B2GP-PLYP-D3(BJ)//ωB97X-D3(BJ) run on NH₂⁺ + AlH + 2e⁻ fragmentation channel of gas-phase AlH(NH₂) under electron impact (remark: not checked against measurements) finished: thermochemical threshold energy at 0 K = 14.18 eV
r2SCAN ΔSCF run on low quartz (silicon dioxide), substitutional Al impurity at the Si site neighboring a vacant O site (Al_Si–Va_O), charge +1, atom: Al with 3 O at 1.65 to 1.68 Å, part of the defect (remark: such values missed their lab check, which had only other elements) finished: final-state (screening) part of the Al 2p shift (relative to Al on Si's site at charge -1) = 0.15 eV
RPBE + harmonic transition-state theory on rescaled rev-vdW-DF2 geometries and vibrations run on inward diffusion of H at the ferromagnetic Co(0001) surface, hydrogen coverage 2.1 nm⁻², from the most favorable site at most 2.15 Å beneath the surface to the most favorable one 2.15–4.3 Å beneath it, neglecting quantum tunneling finished: log10 of the rate constant in s⁻¹ (200 °C) = 7.2, log10 of the rate constant in s⁻¹ (300 °C) = 8.3, log10 of the rate constant in s⁻¹ (400 °C) = 9.0
LAK on r2SCAN geometries run on InGaZnO₄ in a low-density amorphous state at 5.53 g/cm³, In atom (bonded to 4 O and 1 H; to 4 O without the defect; 2.30 Å from the defect) at interstitial H (charge -1; as H on metal; nearest metals Zn at 1.6 Å, Zn at 1.7 Å, In at 2.3 Å, Ga at 3.3 Å and Zn at 3.5 Å) (remark: such values missed their lab check, which had only other elements; a learned potential made the glass; usually not the lowest form at this charge) finished: quadrupole coupling C_Q of ¹¹⁵In = 191 MHz
scalar-relativistic r2SCAN run on isolated He⁰–Pb⁰ atom pair, different orbitals for different spins, lowest state found finished: net number of unpaired spins (0.1 Å apart) = 2, net number of unpaired spins (0.125 Å apart) = 2, net number of unpaired spins (0.15 Å apart) = 2, net number of unpaired spins (0.2 Å apart) = 2, net number of unpaired spins (0.25 Å apart) = 2, net number of unpaired spins (0.3 Å apart) = 2
rev-vdW-DF2//r2SCAN+rVV10 run on (0001) surface of ruthenium carrying 6.0 Cl per nm² on the terrace, etch step *RuO2 + *Cl → RuO2Cl(g) (the Ru is an adatom, and takes Cl from the terrace), in-plane supercell area: 1.01 nm2 (remark: not checked against measurements) finished: reaction energy (to the adsorbed products, before desorption) = 0.41 eV, reaction energy (to the adsorbed product in its lowest form found) = -0.01 eV
r2SCAN run on amorphous phase of In-Ga-Zn-O with 1:4:1 cation stoichiometry, O atom (bonded to 4 Ga; 2.88 Å from the defect) at an O vacancy holding one H (charge -1; as H on metal; the missing O was bonded to 3 Ga; nearest metals Ga at 1.8 Å, Ga at 2.2 Å, Ga at 2.4 Å, Ga at 2.8 Å and Zn at 3.2 Å) (remark: not checked against measurements; a learned potential made the glass; it may ionize in a larger cell; metals trap two of the electrons, and in HSE06 such forms are almost never as stable as charge +1; without the cell's charged background, about 0.2 eV higher per unit of positive charge; with the core hole its sign may differ) finished: initial-state O 1s binding-energy shift (relative to its element's mean in the defect-free film) = 0.32 eV, initial-state O 1s binding-energy shift (relative to the same atom without the defect) = -0.09 eV
HSE06 run on amorphous InGaZnO₄ capped with amorphous HfO₂, Hf atom (bonded to 5 O at 1.95 to 2.12 Å; 2.8 Å into the amorphous HfO2 from the interface) in a stack (remark: one small model of the interface) finished: intrinsic-atomic-orbital (IAO) charge of Hf (ground state) = 1.54 e
LDA run on (In, F) co-doped rutile TiO₂ with 1 In replacing Ti and 1 F replacing O in 8 formula units, lowest-energy ordering found, stress-free Cm structure, ideal rutile setting with a ≤ b, clamped single-domain response at 0 K (remark: the same calculation in r2SCAN+rVV10 missed its lab check; undoped rutile TiO2 comes out much too soft) finished: mean static permittivity = 104, static permittivity along a = 124, static permittivity along b = 124, static permittivity along c = 65.2
HSE06 run on interstitial F in amorphous In-Zn oxide (In:Zn = 1:3), mean over sites, Fermi level at the conduction band minimum, against ½F2 (remark: a learned potential made the glass; not checked against measurements) finished: formation energy (charge -1) = -2.73 eV
r2SCAN with spin–orbit coupling + Boltzmann transport with a constant relaxation time run on AgBiO3 (R-3), r2SCAN structure (remark: the same calculation in r2SCAN missed its lab check on Hall coefficients for a constant mean free path; its Fermi surface is small, so slight doping could change this greatly) finished: ordinary weak-field Hall coefficient at 295 K (negative if electron-like) (field along a) = -218 ×10⁻¹⁰ m³/C, ordinary weak-field Hall coefficient at 295 K (negative if electron-like) (field along c) = -252 ×10⁻¹⁰ m³/C, ordinary weak-field Hall coefficient at 295 K (negative if electron-like) (averaged over directions) = -230 ×10⁻¹⁰ m³/C
HSE06 on r2SCAN+rVV10 geometries run on antipolar orthorhombic (Pbca) Hf0.5Zr0.5O2 with Ga on 12.5% of the cation sites and compensating vacancies on 3.12% of the O sites, stress-free, one quasi-random Hf14Zr14Ga4O62 cell (remark: not checked against measurements) finished: highest filled level relative to the polar Pca21 phase's (aligned at the anions) = 0.01 eV, lowest empty level relative to the polar Pca21 phase's (aligned at the anions) = 0.03 eV
PBEsol + Boltzmann transport with a constant mean free path run on tetragonal Sn₃NiSr (I4mm, no. 107), r²SCAN geometry (remark: the same calculation in r2SCAN missed its lab check; a component's sign depends on the scattering that is assumed) finished: ordinary weak-field Hall coefficient at 295 K (negative if electron-like) (field along a) = 0.765 ×10⁻¹⁰ m³/C, ordinary weak-field Hall coefficient at 295 K (negative if electron-like) (field along c) = 0.503 ×10⁻¹⁰ m³/C, ordinary weak-field Hall coefficient at 295 K (negative if electron-like) (averaged over directions) = 0.677 ×10⁻¹⁰ m³/C
PBEsol run on gallium(III) nitride, substitutional Si impurity at the Ga site (Si_Ga), charge state +1 finished: on-site force constant of Si (softest direction) = 27.7 eV/Å², on-site force constant of Si (intermediate direction) = 28.8 eV/Å², on-site force constant of Si (stiffest direction) = 28.8 eV/Å²
DLPNO-CCSD(T)/CBS//B3LYP-D4 plus ωB97M-V/SMD solvation run on the aqueous cleavage of the Ge-Si bond of GeH2(OH)-SiH3 (a cluster model of SiGe) by HF2⁻, 3 further explicit waters, etchant at 1 mol/L, direct path with no adduct (remark: this method missed its lab check) finished: Gibbs energy of the reactant complex relative to the separated reactants (25 °C) = 27.9 kJ/mol, Gibbs energy of the first transition state relative to the separated reactants (Ge-F forms and Ge-Si breaks, 25 °C) = 160.2 kJ/mol, Gibbs energy of the intermediate relative to the separated reactants (with the bond broken and a new group on the center, 25 °C) = 150.1 kJ/mol, Gibbs energy of the second transition state relative to the separated reactants (2 H transfers, 25 °C) = 160.0 kJ/mol, Gibbs energy of the product complex relative to the separated reactants (25 °C) = -2.0 kJ/mol
transition-state theory on rev-vdW-DF2//r2SCAN+rVV10 (no better than guessing on published processes) run on bare TiN(100) versus amorphous SiO2 with 4.1 OH per nm², initial uptake of MoCl5 after the inhibitor aniline (100 Pa; a full layer wherever it stays), precursor at 10 Pa (remark: this method missed its lab check on sticking probabilities; first steps on ideal surfaces, not a film's selectivity; one patch of a glass that a learned potential made; the limits are for a further step that takes 1 s or no time; the slab has a lower form; this approach missed its lab check on selectivity; uptake on SiO2 may be too low; uptake on TiN(100) is rough) finished: lower limit of log10 of the uptake rate on TiN(100) over that on SiO2 (400 °C) = -9.1, lower limit of log10 of the uptake rate on TiN(100) over that on SiO2 (550 °C) = -10.2, upper limit of log10 of the uptake rate on TiN(100) over that on SiO2 (400 °C) = -7.7, upper limit of log10 of the uptake rate on TiN(100) over that on SiO2 (550 °C) = -6.4
transition-state theory on rev-vdW-DF2//r2SCAN+rVV10 run on bare TiN(100) slab, reaction Ru(chd)(CO)3 → C9H7O3Ru* + H* (by C-H scission, on the surface's metal atoms; Ru(chd)(CO)3 = tricarbonyl(1,3-cyclohexadiene)ruthenium) at a full inhibitor layer of butanethiol (bound by BuSH → C4H9S* + ½ H2; 5.6 per nm²), in-plane cell area 1.78 nm², pressure of the gas 10 Pa (remark: not checked against measurements; from a constrained structure, not a true saddle; its electronic state is in doubt; the inhibitors move aside, over an unknown barrier; the reference layer relaxed to a lower form; with estimated vibrations) finished: Arrhenius activation energy of the reaction from the adsorbed state (250 °C) = 5.49 eV, log10 of the rate constant of the reaction from the adsorbed state in s⁻¹ (250 °C) = -40.6
HISS + transition-state theory with a kT/h prefactor run on ordinary oxygen site in the vicinity of the interface of amorphous SiO₂ on amorphous InGaZnO₄, model #2, 2.3 Å into the amorphous InGaZnO4 from interface 1, total charge +1, reaction: O-H → H on another O, sought towards the channel's middle (remark: one path at one site in one model; not checked against measurements) finished: log10 of the zero-point-corrected forward rate per second (at 125 °C) = -3.6, log10 of the zero-point-corrected forward rate per second (at 400 °C) = 3.4, log10 of the zero-point-corrected reverse rate per second (at 125 °C) = 5.5, log10 of the zero-point-corrected reverse rate per second (at 400 °C) = 8.8
HSE06 run on c-indium sesquioxide, vacant O site (Va_O), charge +1, spin 1/2, about C1 symmetry, nucleus: In with 5 O at 2.08 to 2.19 Å, with the most spin (remark: probably depends on the cell's size; the isotropic part lacks core polarization) finished: principal ¹¹⁵In hyperfine value (smallest in size) = 805 MHz, principal ¹¹⁵In hyperfine value (middle in size) = 806 MHz, principal ¹¹⁵In hyperfine value (largest in size) = 857 MHz
r2SCAN run on 2H-tungsten(IV) selenide (P6₃/mmc, no. 194), substitutional Cl impurity at the Se site (Cl_Se), 2H polytype, at the measured lattice, charge +1, atom: W with 1 Cl at 2.47 Å and 5 Se at 2.51 to 2.53 Å, 2.5 Å from the defect finished: Bader charge of W (ground state) = 1.11 e, change in the Bader charge of W (from the perfect crystal) = 0.03 e
r2SCAN+rVV10 run on (111) CaF₂ surface, ligand transfer F* + SiCl4 → Cl* + SiFCl3, which hands Cl to a top Ca atom (originally bonded to 7 F), in-plane supercell area: 1.52 nm2 (remark: this method missed its lab check on barriers) finished: activation barrier (from the adsorbed state) = 0.36 eV, transition-state energy (relative to the separated reactants) = -0.15 eV, reverse barrier (from an intermediate) = 1.09 eV, overall barrier (largest rise from any state to a later one, desorption included) = 0.52 eV
ωB97M-V//ωB97X-D3(BJ) run on gas-phase reaction HfCpCl3 + SiH(OSiH3)3 → Hf(Si(OSiH3)3)Cl3 + CpH, second reactant: a molecular model of a hydride; surface modeled: silica (remark: another of the model's groups binds in the highest saddle, which may lie too low) finished: Eckart tunneling factor at the highest transition state (100 °C) = 1, Eckart tunneling factor at the highest transition state (200 °C) = 1, Eckart tunneling factor at the highest transition state (300 °C) = 1, Eckart tunneling factor at the highest transition state (400 °C) = 1
B3LYP-D4/C-PCM run on second intermediate in the aqueous cleavage of the Si-O bond of Si(OH)2-O in the ring Si(OH)2O(SiH2O) (a cluster model of strained SiO2) by acid hydrolysis with H3O⁺, 3 further explicit waters, etchant at 1 mol/L, associative path; at this point: adduct finished: Si-O distance (bond to the leaving group) = 1.695 Å
RPBE run on Mg/W₂N(001) (single adatom, clean surface, tetragonal β-Mo₂N structure type) (remark: the same calculation in r2SCAN+rVV10 missed its lab check on barriers; the surface is metastable, as it has a lower form) finished: hopping diffusion barrier in the easiest direction = 0.424 eV